Simulation summary

[r2SCAN meta-GGA] Rb2SrP2O7 (No. 15): percent change in lattice parameter a per 1% change in volume = 0.26, relative change in lattice constant b (%) for a volume expansion of 1% = 0.32, percentage lattice strain Δc/c at 1% volume dilatation = 0.39
[r²SCAN+U] Mn4Nb2O9 (P-3c1): percent change in lattice parameter a per 1% change in volume = 0.29, percentage lattice strain Δc/c at 1% volume dilatation = 0.42
[r2SCAN meta-GGA] Cu2MgGeSe4 (I-42m): percent change in lattice parameter a per 1% change in volume = 0.31, percentage lattice strain Δc/c at 1% volume dilatation = 0.38
[r2SCAN meta-GGA] PbZrO3 (No. 55): percent change in lattice parameter a per 1% change in volume = 0.49, relative change in lattice constant b (%) for a volume expansion of 1% = 0.21, percentage lattice strain Δc/c at 1% volume dilatation = 0.29